Simulation summary

crystal & space group & system & functional & remark & result \\
\hline
MgB2GeO6 & R-3 & - & MACE-MPA-0 (machine-learned potential) & without LO-TO splitting & highest zone-center phonon 1203 cm-1 \\
BaLaFeTaO6 & #82 & - & r²SCAN-L & doubtful: the run may have ended in a false, metastable or unconverged electronic or spin state & density of states within about 0.2 eV of the Fermi level 0.415 states/eV per atom; largest spin moment on one atom 3.594 μB \\
Ca2SnO4 & Pbam & +1.5% biaxial strain in the (010) plane & PBEsol+D3(BJ) & - & electron effective mass 0.36 m_e \\
Ba7Bi3S2 & I4/mmm & - & rMS-RPBEl & doubtful: it includes the strain energy of another functional's geometry & formation energy -1.21 eV/atom \\
MoMnNi2 & #139 & - & DFT-r2SCAN & doubtful & elastic constant C12 151.3 GPa; elastic constant C13 158.2 GPa; elastic constant C33 337.2 GPa; elastic constant C44 141.3 GPa; largest spin moment on one atom 3.075 μB; Poisson's ratio (Hill average) 0.287 \\
MgBe3Se4 & #215 & - & DFT-PBEsol & - & elastic constant C44 42.19 GPa; Poisson's ratio (Hill average) 0.288; longitudinal speed of sound in a polycrystal 5.373 km/s; transverse speed of sound in a polycrystal 2.932 km/s; elastic Debye temperature 364.1 K \\
FeMnPtAu5 & #25 & - & DFT-r2SCAN & - & bulk modulus 153 GPa \\
Ni8AgAu & #10 & - & SevenNet-0 (machine-learned potential) & without LO-TO splitting & highest zone-center phonon 305 cm-1 \\
Hf3Mn2Ag & #123 & - & DFT-r2SCAN & - & density of states within about 0.2 eV of the Fermi level 0.637 states/eV per atom \\
In9Al3O2 & #164 & - & BEEF-vdW & - & density of states within about 0.4 eV of the Fermi level 0.389 states/eV per atom \\
MgZr6Al & #65 & Cmmm order & PET-OMAD-S (machine-learned potential) & - & bulk modulus 83 GPa \\
MgCd6ZnS8 & P-42m & at 1 GPa & DFT-PBEsol & - & electron effective mass 0.15 m_e \\
Sr2GaSe4 & #14 & - & DFT-PBEsol & - & density 4.980 g/cm³; mean distance to the nearest neighbour 2.586 Å; lattice constant a 12.66 Å; lattice constant b 6.117 Å; lattice constant c 19.94 Å; β of the conventional cell 104.4 ° \\
CuAg3Zn2Si2S8 & #1 & -1% uniaxial strain along [010] & MACE-MPA-0+D3(BJ) (machine-learned potential) & - & volume 19.8 Å³/atom \\
V9O17 & #2 & - & DFT-r2SCAN & - & spin polarisation near the Fermi level 99.74 % \\
AgP2BiSe6 & - & 2D sheet & DFT (LDA) & doubtful & electron affinity 4.55 eV \\